We ran r2SCAN+rVV10 on AgAsF6 (Fm-3m) and found that its volume is 17.8 Å³/atom.
We ran r2SCAN on Ti3IrN (Imma) and found that its volume is 13.6 Å³/atom.
We ran r2SCAN on Sc3S4 (I4/mmm) and found that its volume is 19.7 Å³/atom.
We ran r2SCAN+rVV10 on Ag8MnSn3Te4S8 (Fmm2) and found that its volume is 26.0 Å³/atom.